Computed values

With HSE06 on r2SCAN geometries, we obtain for an In atom (bonded to 6 O; 2.68 Å from the defect) at interstitial H (charge +1; as a hydroxyl; nearest metals In at 2.6 Å, In at 2.7 Å, In at 2.8 Å, Ga at 2.8 Å and Zn at 2.9 Å) in a-InGaZnO4 cooled at a rate of 270 × 10¹² K/s (remark: such values missed their lab check, which had only other elements; a learned potential made the glass; includes a lasting rearrangement of the glass) a ¹¹⁵In NMR quadrupolar coupling parameter C_Q of 210 MHz.